Calculated properties

InGaPSb (Cc) was studied in BEEF-vdW, where its mixing enthalpy with respect to I-42d In2PSb and I-42d Ga2PSb equals 7.948 meV per atom.